DFT-PBEsol run on Nb2CuAl in Pmmm, point defect Ga_{Al}, 12.5% Ga doping, -0.5% biaxial strain in the (001) plane ({100} in the parent tetragonal cell) finished: lattice constant a = 2.795 Å, lattice constant b = 4.000 Å, lattice constant c = 5.504 Å, mean distance from the doped site to its 12 nearest neighbours = 2.796 Å, change in volume per atom = 0.074 %
DFT-PBE run on ScAlO3 in R3c finished: density = 3.963 g/cm³, mean distance to the nearest neighbour = 1.928 Å, lattice constant a = 5.111 Å, lattice constant c = 13.32 Å, mean distance from Sc to its 6 nearest neighbours = 2.142 Å [experimental value: ScAlO3 (perovskite, Pnma): density 4.28 g/cm³]
DFT-r2SCAN run on cubic perovskite SrCrO3 in Pm-3m, neutral Sr vacancy, 40-atom cell finished: net spin moment of the cell = 0.081 μB, largest spin moment on one atom = 1.435 μB
PBE+D3(BJ) run on Hf3TiS8 in P2/m, neutral point defect Vac_{Hf} (site 3 of 3), 24 atoms per supercell, pure elements as reference (remark: doubtful) finished: formation energy = 9.10 eV
PBE+D3(BJ) run on SbVS4 in P2/m, 2D form, 1 layer thick (remark: doubtful) finished: mean distance to the nearest neighbour = 2.402 Å, height between the outermost atoms = 2.876 Å, lattice constant a = 3.449 Å, lattice constant b = 6.280 Å
DFT-PBEsol run on Ti2GaAs3 in P-6m2, neutral point defect Vac_{Ti}, 24 atoms per supercell, pure elements as reference finished: formation energy = 2.53 eV
DFT-PBE run on Hf3WO8 in P1 finished: mean distance from W to its 7 nearest neighbours = 2.107 Å
DFT (LDA) run on Fe3Ge in P63/mmc, (0001) surface plane, 6.1 Å slab finished: surface energy = 2.06 J/m²
SevenNet-l3i5 (machine-learned potential) run on Hf2TiCN2 in I4/mmm, neutral point defect Vac_{N}, 30 atoms per supercell, pure elements as reference finished: formation energy = 3.86 eV
MS2 run on 3R-NbSe2, 2D form, 3 layers thick finished: density of states within about 0.2 eV of the Fermi level = 0.846 states/eV per atom
DFT-PBE run on Pt2InAs in Pmn21 (remark: doubtful: it includes the strain energy of another functional's geometry) finished: formation energy = -0.31 eV per atom
DFT-PBEsol run on Si5GeC2 in I-42m finished: volume = 14.8 Å³ per atom
DFT-PBE run on HfTaSe4 in C2/m finished: density of states within about 0.2 eV of the Fermi level = 0.344 states/eV per atom
PET-OMat-S (machine-learned potential) run on Na3PaF8 in I4/mmm, point defect Ba_{Na} (site 1 of 2), 1 out of 6 finished: substitution energy = -1.50 eV
DFT-HSE06 run on ZnCoBr4, sheet finished: theoretical band gap = 3.09 eV
HSE06@PBE run on rutile-type SiO2, (100) surface plane, 8.5 Å slab finished: electron affinity = 3.50 eV [experimental value: SiO2 (amorphous): electron affinity 0.9 eV (298 K)]